{"compound": "TiRh", "space_group": "P4/mmm", "method": "PBE", "density [g/cm³]": 8.35, "energy above competing phases [meV/atom]": 8, "cohesive energy [eV/atom]": 6.24, "states at Fermi level [per eV per atom]": 1.35, "lab value": "TiRh (phase not stated): density 8.31 g/cm³"}
{"compound": "(C2H8N)2(Br2)Br2", "space_group": "Pbam, #55", "method": "revPBE+D3", "density [g/cm³]": 2.00}
{"compound": "Ti-Ni-Bi compound Ti4NiBi2", "space_group": "I4/mcm, #140", "method": "PBE", "net moment [μB per atom]": 0.00}
{"compound": "Mn2Na3O6Sb", "space_group": "C2/m, #12", "method": "r²SCAN", "density [g/cm³]": 4.70, "energy above competing phases [meV/atom]": 46, "cohesive energy [eV/atom]": 4.32}
{"compound": "lanthanum chromium oxide La3Cr4O12", "space_group": "Pmmm, #47", "method": "PBE", "largest atomic moment [μB]": 1.60, "magnetisation [T]": 0.00, "size of the spin polarisation at Fermi level [%]": 0.0, "lead of parallel spins over the best other order [meV per magnetic atom]": -73}
{"compound": "yttrium gold hydride YAuH2", "space_group": "P-6m2, #187", "method": "PBE", "volume [Å³ per atom]": 13.3}
{"compound": "AlBr2STl", "space_group": "P21, #4", "method": "r2SCAN+rVV10", "net moment [μB per atom]": 0.00}
{"compound": "cesium copper fluoride CsCu2F7", "space_group": "Cmmm, #65", "method": "r²SCAN", "largest atomic moment [μB]": 1.09, "magnetisation [T]": 0.00, "lead of parallel spins over the best other order [meV per magnetic atom]": -305}